According to PET-OMAD-S (machine-learned potential), a substitutional Te impurity at the As site (next to 4 Ga) in AlAs<sub>2</sub>Ga<sub>2</sub>N in Imm2, #44 (1 in 10) has a ΔE<sub>sub</sub> of 0.52 eV.

At the r²SCAN level, a substitutional Pb impurity at the Sc site in zinc-blende NSc (1 in 16) shows a ΔE<sub>sub</sub> of 5.76 eV.

At the PET-OMat-S (machine-learned potential) level, a substitutional Zn impurity at the Cu site in NiAs-type CuSn (1 in 16) shows a ΔE<sub>sub</sub> of 0.16 eV.

According to PW91, a substitutional Bi impurity at the Se site in pyrite-type OsSe<sub>2</sub> (1 in 16) (remark: doubtful: it includes the strain energy of another functional's geometry) has a ΔE<sub>sub</sub> of 2.06 eV.

According to r²SCAN, Ti substituting for V in ZrVF6 in I4/mmm (1 in 4) (remark: doubtful: it includes the strain energy of another functional's geometry) has a ΔE<sub>sub</sub> of -0.29 eV.

At the GGA-PBEsol level, a substitutional Ge impurity at the As site in AsCNb<sub>2</sub> MAX phase (1 in 8) shows a ΔE<sub>sub</sub> of 0.43 eV.

According to r2SCAN+D3(BJ), a substitutional Ge impurity at the P site (site 2 of 3) in ordered AlP<sub>0.75</sub>Sb<sub>0.25</sub> in P1, #1 (1 in 12) (remark: doubtful: it includes the strain energy of another functional's geometry) has a ΔE<sub>sub</sub> of 2.16 eV.

According to MACE-MPA-0 (machine-learned potential), a substitutional Ba impurity at the Sr site in Ag<sub>2</sub>Ge<sub>2</sub>Sr in I4/mmm, #139 (1 in 5) has a ΔE<sub>sub</sub> of 0.04 eV.

According to r²SCAN, a substitutional In impurity at the Pd site in kotulskite (PdTe) in P6<sub>3</sub>/mmc, #194 (1 in 16) has a ΔE<sub>sub</sub> of 0.59 eV.

According to GGA-PBEsol, a substitutional Bi impurity at the Ti site (site 2 of 2) in ordered Hf<sub>0.25</sub>Ti<sub>0.75</sub>O<sub>2</sub> in Immm, #71 (1 in 9) has a ΔE<sub>sub</sub> of 7.11 eV.

According to rev-vdW-DF2, Cr substituting for W in WSnSe4 in P-6m2 (1 in 4) (remark: doubtful) has a ΔE<sub>sub</sub> of 0.49 eV.

According to LAK, a substitutional Sb impurity at the Si site (site 1 of 2) in 4H-CSi (1 in 16) (remark: doubtful: it includes the strain energy of another functional's geometry) has a ΔE<sub>sub</sub> of 5.58 eV.